Calculated properties

chalcopyrite ZnGeAs2, Br incorporated on the As sublattice, 1 in 16 by DFT-r2SCAN -> lattice constant a 5.691 Å, lattice constant c 11.36 Å, mean distance from the doped site to its 4 nearest neighbours 2.767 Å, change in volume per atom 2.022 %
L1₂-ordered Pt$_3$Ag, Y$_\text{Ag}$ center, 25% Y by DFT-HSE06 -> density of states within about 0.4 eV of the Fermi level 0.661 states/eV per atom
Mg$_3$Y$_3$CuSi$_2$ (P$\bar{6}$2m), neutral Mg$_\text{Si}$ center, 27-atom cell by r²SCAN+SOC -> density of states within about 0.4 eV of the Fermi level 0.407 states/eV per atom
Ca4Ag2InGa (R-3m), Zn substituting for Ga, 1 in 4 by DFT-HSE06 -> density of states within about 0.4 eV of the Fermi level 0.519 states/eV per atom
Zr$_2$TiCN$_2$ (P3m1), Mo$_\text{Zr}$ center (next to 3 C and 3 N), 25% Mo by DFT-r2SCAN -> density of states within about 0.4 eV of the Fermi level 0.365 states/eV per atom
CsTlO$_2$ (R$\bar{3}$m) by DFT-HSE06 -> theoretical smallest direct gap 2.326 eV
ScNbRuRh (F$\bar{4}$3m), (110) face, 8.9 Å film by DFT-HSE06 -> theoretical band gap 0.00 eV
Sc$_2$AgGa (Fm$\bar{3}$m), neutral Ag$_\text{Sc}$ center, 32-atom cell by DFT-HSE06 -> density of states within about 0.4 eV of the Fermi level 0.459 states/eV per atom